HSE06 + spin-orbit coupling predicts that ZnS0.8125Te0.1875/Zn0.4375Mg0.5625S on Zn0.4375Mg0.5625S(001) has a band offset CBM(Zn0.4375Mg0.5625S) − CBM(ZnS0.8125Te0.1875) of 0.216 eV, a band offset VBM(ZnS0.8125Te0.1875) − VBM(Zn0.4375Mg0.5625S) of 1.32 eV, a calculated energy gap of ZnS0.8125Te0.1875 of 2.40 eV and a calculated energy gap of Zn0.4375Mg0.5625S of 3.94 eV.
HSE06 + spin-orbit coupling gives the In0.375Ga0.625As0.3125P0.6875–In0.5Ga0.5As0.3125P0.6875 heterointerface, (001) orientation, at the in-plane lattice constant of GaAs a band offset CBM(In0.5Ga0.5As0.3125P0.6875) − CBM(In0.375Ga0.625As0.3125P0.6875) of -0.0395 eV, a band offset VBM(In0.375Ga0.625As0.3125P0.6875) − VBM(In0.5Ga0.5As0.3125P0.6875) of -0.0354 eV, a calculated energy gap of In0.375Ga0.625As0.3125P0.6875 of 1.61 eV and a calculated energy gap of In0.5Ga0.5As0.3125P0.6875 of 1.54 eV.
a dielectric-dependent hybrid + spin-orbit coupling predicts that the PbHfO3–SrHfO3 heterointerface, (001) orientation, at the in-plane lattice constant of PbHfO3 (remark: this method failed a lab check: barrier for electrons) has a band offset CBM(SrHfO3) − CBM(PbHfO3) of 1.68 eV.
HSE06 + spin-orbit coupling gives InAs/AlAs0.25Sb0.75 on InP(001) a band offset CBM(AlAs0.25Sb0.75) − CBM(InAs) of 1.05 eV, a band offset VBM(InAs) − VBM(AlAs0.25Sb0.75) of -0.109 eV, a calculated energy gap of InAs of 0.319 eV and a calculated energy gap of AlAs0.25Sb0.75 of 1.26 eV.
a dielectric-dependent hybrid + spin-orbit coupling predicts that β-Al0.75In0.25GaO3/β-Al1.25In0.25Ga0.5O3 on β-Ga2O3(−201) has a band offset CBM(β-Al1.25In0.25Ga0.5O3) − CBM(β-Al0.75In0.25GaO3) of 0.255 eV, a calculated energy gap of β-Al0.75In0.25GaO3 of 5.53 eV and a calculated energy gap of β-Al1.25In0.25Ga0.5O3 of 5.96 eV.
HSE06 + spin-orbit coupling gives the AlAs1−xSbx (x = 0.5)–GaSb heterointerface, (110) orientation, at the in-plane lattice constant of GaSb a band offset CBM(GaSb) − CBM(AlAs0.5Sb0.5) of -0.207 eV, a band offset VBM(AlAs0.5Sb0.5) − VBM(GaSb) of -0.609 eV, a calculated energy gap of AlAs0.5Sb0.5 of 1.41 eV and a calculated energy gap of GaSb of 0.593 eV.
HSE06 + spin-orbit coupling gives the InxAl1−xSb (x = 0.8125)–In0.5Al0.5As0.125Sb0.875 heterointerface, (001) orientation, at the in-plane lattice constant of In0.5Al0.5Sb a band offset CBM(In0.5Al0.5As0.125Sb0.875) − CBM(In0.8125Al0.1875Sb) of 0.176 eV, a band offset VBM(In0.8125Al0.1875Sb) − VBM(In0.5Al0.5As0.125Sb0.875) of 0.209 eV, a calculated energy gap of In0.8125Al0.1875Sb of 0.455 eV and a calculated energy gap of In0.5Al0.5As0.125Sb0.875 of 0.840 eV.
HSE06 + spin-orbit coupling gives GaP/Al0.3125Ga0.6875P on Al0.5Ga0.5P(001) a band offset CBM(Al0.3125Ga0.6875P) − CBM(GaP) of -0.155 eV, a band offset VBM(GaP) − VBM(Al0.3125Ga0.6875P) of 0.196 eV, a calculated energy gap of GaP of 2.18 eV and a calculated energy gap of Al0.3125Ga0.6875P of 2.22 eV.
HSE06 + spin-orbit coupling predicts that the ZnxCd1−xSe (x = 0.25)–Cd0.1875Mg0.8125S0.8125Se0.1875 heterointerface, (001) orientation, at the in-plane lattice constant of InP has a band offset CBM(Cd0.1875Mg0.8125S0.8125Se0.1875) − CBM(Zn0.25Cd0.75Se) of 0.943 eV, a band offset VBM(Zn0.25Cd0.75Se) − VBM(Cd0.1875Mg0.8125S0.8125Se0.1875) of 1.06 eV, a calculated energy gap of Zn0.25Cd0.75Se of 1.51 eV and a calculated energy gap of Cd0.1875Mg0.8125S0.8125Se0.1875 of 3.51 eV.
a dielectric-dependent hybrid + spin-orbit coupling gives PbSn0.5Ti0.5O3/SrSnO3 on SrSnO3(001) (remark: this method failed a lab check: barrier for electrons) a band offset CBM(SrSnO3) − CBM(PbSn0.5Ti0.5O3) of -0.211 eV.
HSE06 + spin-orbit coupling gives the InxAl1−xAs (x = 0.3125)–InxAl1−xP (x = 0.4375) heterointerface, (001) orientation, at the in-plane lattice constant of In0.3125Al0.6875As a band offset CBM(In0.4375Al0.5625P) − CBM(In0.3125Al0.6875As) of -0.276 eV, a band offset VBM(In0.3125Al0.6875As) − VBM(In0.4375Al0.5625P) of 0.295 eV, a calculated energy gap of In0.3125Al0.6875As of 1.88 eV and a calculated energy gap of In0.4375Al0.5625P of 1.90 eV.
HSE06 + spin-orbit coupling gives the Si1−xGex (x = 0.53125)–Si1−xGex (x = 0.375) heterointerface, (001) orientation, at the in-plane lattice constant of Ge a band offset CBM(Si0.625Ge0.375) − CBM(Si0.46875Ge0.53125) of -0.150 eV, a band offset VBM(Si0.46875Ge0.53125) − VBM(Si0.625Ge0.375) of 0.0699 eV, a calculated energy gap of Si0.46875Ge0.53125 of 0.684 eV and a calculated energy gap of Si0.625Ge0.375 of 0.604 eV.
HSE06 + spin-orbit coupling predicts that the Hg0.25Zn0.4375Cd0.3125Se–HgxMg1−xS (x = 0.5625) heterointerface, (110) orientation, at the in-plane lattice constant of Zn0.6875Cd0.3125Se has a band offset CBM(Hg0.5625Mg0.4375S) − CBM(Hg0.25Zn0.4375Cd0.3125Se) of -0.0707 eV, a band offset VBM(Hg0.25Zn0.4375Cd0.3125Se) − VBM(Hg0.5625Mg0.4375S) of 0.697 eV, a calculated energy gap of Hg0.25Zn0.4375Cd0.3125Se of 1.17 eV and a calculated energy gap of Hg0.5625Mg0.4375S of 1.80 eV.
HSE06 + spin-orbit coupling predicts that the AlxGa1−xAs (x = 0.8125)–AlxGa1−xAs (x = 0.375) heterointerface, (110) orientation, at the in-plane lattice constant of AlAs0.9375P0.0625 has a band offset CBM(Al0.375Ga0.625As) − CBM(Al0.8125Ga0.1875As) of 0.0979 eV, a band offset VBM(Al0.8125Ga0.1875As) − VBM(Al0.375Ga0.625As) of -0.253 eV, a calculated energy gap of Al0.8125Ga0.1875As of 1.96 eV and a calculated energy gap of Al0.375Ga0.625As of 1.81 eV.
HSE06 + spin-orbit coupling predicts that GaAs0.3125P0.6875/In0.4375Al0.1875Ga0.375As on GaAs(001) has a band offset CBM(In0.4375Al0.1875Ga0.375As) − CBM(GaAs0.3125P0.6875) of -0.348 eV, a band offset VBM(GaAs0.3125P0.6875) − VBM(In0.4375Al0.1875Ga0.375As) of -0.235 eV, a calculated energy gap of GaAs0.3125P0.6875 of 1.66 eV and a calculated energy gap of In0.4375Al0.1875Ga0.375As of 1.07 eV.
HSE06 + spin-orbit coupling gives the Si1−xGex (x = 0.875)–Si1−xGex (x = 0.40625) heterointerface, (001) orientation, at the in-plane lattice constant of Ge a band offset CBM(Si0.59375Ge0.40625) − CBM(Si0.125Ge0.875) of -0.449 eV, a band offset VBM(Si0.125Ge0.875) − VBM(Si0.59375Ge0.40625) of 0.251 eV, a calculated energy gap of Si0.125Ge0.875 of 0.811 eV and a calculated energy gap of Si0.59375Ge0.40625 of 0.614 eV.
HSE06 + spin-orbit coupling predicts that In0.1875Al0.125Ga0.6875As/In0.125Al0.375Ga0.5As0.8125P0.1875 on GaAs(001) has a band offset CBM(In0.125Al0.375Ga0.5As0.8125P0.1875) − CBM(In0.1875Al0.125Ga0.6875As) of 0.378 eV, a band offset VBM(In0.1875Al0.125Ga0.6875As) − VBM(In0.125Al0.375Ga0.5As0.8125P0.1875) of 0.266 eV, a calculated energy gap of In0.1875Al0.125Ga0.6875As of 1.23 eV and a calculated energy gap of In0.125Al0.375Ga0.5As0.8125P0.1875 of 1.87 eV.
HSE06 + spin-orbit coupling gives GaAs0.3125Sb0.6875/Al0.875Ga0.125As0.4375Sb0.5625 on GaSb(001) a band offset CBM(Al0.875Ga0.125As0.4375Sb0.5625) − CBM(GaAs0.3125Sb0.6875) of 0.517 eV, a band offset VBM(GaAs0.3125Sb0.6875) − VBM(Al0.875Ga0.125As0.4375Sb0.5625) of 0.455 eV, a calculated energy gap of GaAs0.3125Sb0.6875 of 0.300 eV and a calculated energy gap of Al0.875Ga0.125As0.4375Sb0.5625 of 1.27 eV.
a dielectric-dependent hybrid + spin-orbit coupling predicts that β-Al1.5In0.5O3/β-Al0.5In0.5GaO3 on β-Al0.75In0.25GaO3(−201) has a band offset CBM(β-Al0.5In0.5GaO3) − CBM(β-Al1.5In0.5O3) of -0.877 eV, a calculated energy gap of β-Al1.5In0.5O3 of 6.11 eV and a calculated energy gap of β-Al0.5In0.5GaO3 of 4.78 eV.
HSE06 + spin-orbit coupling predicts that the AlP1−xSbx (x = 0.9375)–In0.4375Ga0.5625P0.4375Sb0.5625 heterointerface, (001) orientation, at the in-plane lattice constant of GaSb has a band offset CBM(In0.4375Ga0.5625P0.4375Sb0.5625) − CBM(AlP0.0625Sb0.9375) of -0.741 eV, a band offset VBM(AlP0.0625Sb0.9375) − VBM(In0.4375Ga0.5625P0.4375Sb0.5625) of -0.235 eV, a calculated energy gap of AlP0.0625Sb0.9375 of 1.49 eV and a calculated energy gap of In0.4375Ga0.5625P0.4375Sb0.5625 of 0.515 eV.
HSE06 + spin-orbit coupling gives the ZnxCd1−xSe (x = 0.6875)–ZnxMg1−xSe (x = 0.0625) heterointerface, (001) orientation, at the in-plane lattice constant of Zn0.75Cd0.25Se a band offset CBM(Zn0.0625Mg0.9375Se) − CBM(Zn0.6875Cd0.3125Se) of 0.680 eV, a band offset VBM(Zn0.6875Cd0.3125Se) − VBM(Zn0.0625Mg0.9375Se) of 0.818 eV, a calculated energy gap of Zn0.6875Cd0.3125Se of 1.91 eV and a calculated energy gap of Zn0.0625Mg0.9375Se of 3.41 eV.
HSE06 + spin-orbit coupling gives In0.875Al0.125P/In0.9375Ga0.0625P on InP(001) a band offset CBM(In0.9375Ga0.0625P) − CBM(In0.875Al0.125P) of -0.170 eV, a band offset VBM(In0.875Al0.125P) − VBM(In0.9375Ga0.0625P) of -0.0379 eV, a calculated energy gap of In0.875Al0.125P of 1.57 eV and a calculated energy gap of In0.9375Ga0.0625P of 1.36 eV.
a dielectric-dependent hybrid + spin-orbit coupling predicts that the BaxSr1−xTiO3 (x = 0.5)–KTaO3 heterointerface, (001) orientation, at the in-plane lattice constant of KTaO3 (remark: this method failed a lab check: barrier for electrons) has a band offset CBM(KTaO3) − CBM(Ba0.5Sr0.5TiO3) of 0.127 eV.
HSE06 + spin-orbit coupling predicts that the MgS1−xSex (x = 0.4375)–ZnSe heterointerface, (001) orientation, at the in-plane lattice constant of ZnSe has a band offset CBM(ZnSe) − CBM(MgS0.5625Se0.4375) of -0.451 eV, a band offset VBM(MgS0.5625Se0.4375) − VBM(ZnSe) of -1.07 eV, a calculated energy gap of MgS0.5625Se0.4375 of 3.84 eV and a calculated energy gap of ZnSe of 2.32 eV.
HSE06 + spin-orbit coupling gives the Ge–Si1−xGex (x = 0.125) heterointerface, (001) orientation, at the in-plane lattice constant of Si0.03Ge0.97 a band offset CBM(Si0.875Ge0.125) − CBM(Ge) of -0.670 eV, a band offset VBM(Ge) − VBM(Si0.875Ge0.125) of 0.468 eV, a calculated energy gap of Ge of 0.715 eV and a calculated energy gap of Si0.875Ge0.125 of 0.513 eV.
HSE06 + spin-orbit coupling gives In0.9375Al0.0625As0.875Sb0.125/In0.6875Al0.125Ga0.1875As0.6875Sb0.3125 on GaSb(001) a band offset CBM(In0.6875Al0.125Ga0.1875As0.6875Sb0.3125) − CBM(In0.9375Al0.0625As0.875Sb0.125) of 0.224 eV, a band offset VBM(In0.9375Al0.0625As0.875Sb0.125) − VBM(In0.6875Al0.125Ga0.1875As0.6875Sb0.3125) of -0.118 eV, a calculated energy gap of In0.9375Al0.0625As0.875Sb0.125 of 0.250 eV and a calculated energy gap of In0.6875Al0.125Ga0.1875As0.6875Sb0.3125 of 0.356 eV.
HSE06 + spin-orbit coupling predicts that In0.6875Ga0.3125P/Al0.875Ga0.125As on GaAs0.875Sb0.125(001) has a band offset CBM(Al0.875Ga0.125As) − CBM(In0.6875Ga0.3125P) of 0.246 eV, a band offset VBM(In0.6875Ga0.3125P) − VBM(Al0.875Ga0.125As) of 0.0227 eV, a calculated energy gap of In0.6875Ga0.3125P of 1.65 eV and a calculated energy gap of Al0.875Ga0.125As of 1.92 eV.
HSE06 + spin-orbit coupling gives the InxGa1−xAs (x = 0.75)–In0.8125Ga0.1875As0.625P0.375 heterointerface, (001) orientation, at the in-plane lattice constant of In0.5Al0.5As a band offset CBM(In0.8125Ga0.1875As0.625P0.375) − CBM(In0.75Ga0.25As) of 0.178 eV, a band offset VBM(In0.75Ga0.25As) − VBM(In0.8125Ga0.1875As0.625P0.375) of 0.171 eV, a calculated energy gap of In0.75Ga0.25As of 0.450 eV and a calculated energy gap of In0.8125Ga0.1875As0.625P0.375 of 0.799 eV.
HSE06 + spin-orbit coupling gives the AlAs–In0.625Al0.3125Ga0.0625P heterointerface, (001) orientation, at the in-plane lattice constant of In0.625Al0.3125Ga0.0625P a band offset CBM(In0.625Al0.3125Ga0.0625P) − CBM(AlAs) of 0.121 eV, a band offset VBM(AlAs) − VBM(In0.625Al0.3125Ga0.0625P) of 0.128 eV, a calculated energy gap of AlAs of 1.90 eV and a calculated energy gap of In0.625Al0.3125Ga0.0625P of 2.15 eV.
HSE06 + spin-orbit coupling predicts that the In0.25Al0.5625Ga0.1875As–AlxGa1−xAs (x = 0.625) heterointerface, (001) orientation, at the in-plane lattice constant of GaAs has a band offset CBM(Al0.625Ga0.375As) − CBM(In0.25Al0.5625Ga0.1875As) of 0.0395 eV, a band offset VBM(In0.25Al0.5625Ga0.1875As) − VBM(Al0.625Ga0.375As) of 0.137 eV, a calculated energy gap of In0.25Al0.5625Ga0.1875As of 1.78 eV and a calculated energy gap of Al0.625Ga0.375As of 1.95 eV.
HSE06 + spin-orbit coupling predicts that the AlxGa1−xSb (x = 0.1875)–InAs1−xPx (x = 0.125) heterointerface, (001) orientation, at the in-plane lattice constant of In0.625Ga0.375As has a band offset CBM(InAs0.875P0.125) − CBM(Al0.1875Ga0.8125Sb) of -1.03 eV, a band offset VBM(Al0.1875Ga0.8125Sb) − VBM(InAs0.875P0.125) of 0.661 eV, a calculated energy gap of Al0.1875Ga0.8125Sb of 0.805 eV and a calculated energy gap of InAs0.875P0.125 of 0.441 eV.
HSE06 + spin-orbit coupling predicts that the In0.1875Al0.3125Ga0.5N–AlxGa1−xN (x = 0.0625) heterointerface, (10−10) orientation, at the in-plane lattice constant of GaN has a band offset CBM(Al0.0625Ga0.9375N) − CBM(In0.1875Al0.3125Ga0.5N) of 0.218 eV, a calculated energy gap of In0.1875Al0.3125Ga0.5N of 3.18 eV and a calculated energy gap of Al0.0625Ga0.9375N of 3.32 eV.